At the RPBE level, a (001)-oriented WMo2B2 surface (#59) (remark: on (001), next to B and Mo) shows an activation barrier E_a for dissociating gaseous N2 on the surface, calculated with the RPBE functional of 1.09 eV, a dissociation barrier of adsorbed N2 (RPBE) of 1.84 eV, a RPBE energy of the N2 dissociation transition state relative to the gas-phase molecule and clean surface of 1.09 eV and an E_ads(dissociated N2, adjacent fragments, RPBE) of -0.43 eV.

According to RPBE, a (101)-oriented CaNiSi surface (#62) (remark: on (101), next to Ca, Ni and Si) has an activation barrier E_a for dissociating gaseous N2 on the surface, calculated with the RPBE functional of 0.97 eV, a dissociation barrier of adsorbed N2 (RPBE) of 1.20 eV, a RPBE energy of the N2 dissociation transition state relative to the gas-phase molecule and clean surface of 0.97 eV and an E_ads(dissociated N2, adjacent fragments, RPBE) of -0.61 eV.

At the RPBE level, the (010) surface of La7In3O2 (Cmmm) (remark: on (010), next to La) shows an activation barrier E_a for dissociating gaseous N2 on the surface, calculated with the RPBE functional of 0.49 eV and a dissociation barrier of adsorbed N2 (RPBE) of 0.52 eV.

According to RPBE, the (111) surface of Cr23C6-type Fe23B6 (Fm-3m) (remark: on (111), next to Fe) has an activation barrier E_a for dissociating gaseous N2 on the surface, calculated with the RPBE functional of 0.23 eV, a dissociation barrier of adsorbed N2 (RPBE) of 0.61 eV, a RPBE energy of the N2 dissociation transition state relative to the gas-phase molecule and clean surface of 0.23 eV and an E_ads(dissociated N2, adjacent fragments, RPBE) of -1.10 eV.

At the RPBE level, a (001)-oriented Li2ThGe2 surface (#139) (remark: on the Li side of (001), next to Ge, Li and Th) shows an activation barrier E_a for dissociating gaseous N2 on the surface, calculated with the RPBE functional of 0.78 eV, a dissociation barrier of adsorbed N2 (RPBE) of 1.62 eV, a RPBE energy of the N2 dissociation transition state relative to the gas-phase molecule and clean surface of 0.72 eV and an E_ads(dissociated N2, adjacent fragments, RPBE) of -1.22 eV.

According to RPBE, the (001) surface of La2Pd2Al (Immm) (remark: on (001), nearest to Al) has an activation barrier E_a for dissociating gaseous N2 on the surface, calculated with the RPBE functional of 0.98 eV, a dissociation barrier of adsorbed N2 (RPBE) of 1.35 eV, a RPBE energy of the N2 dissociation transition state relative to the gas-phase molecule and clean surface of 0.98 eV and an E_ads(dissociated N2, adjacent fragments, RPBE) of -1.66 eV.

At the RPBE level, a (10-12)-oriented Zr2Ni3Ga surface (#194) (remark: on (10−12), next to Ni and Zr) shows an activation barrier E_a for dissociating gaseous N2 on the surface, calculated with the RPBE functional of 0.13 eV, a dissociation barrier of adsorbed N2 (RPBE) of 0.81 eV, a RPBE energy of the N2 dissociation transition state relative to the gas-phase molecule and clean surface of 0.13 eV and an E_ads(dissociated N2, adjacent fragments, RPBE) of -1.08 eV.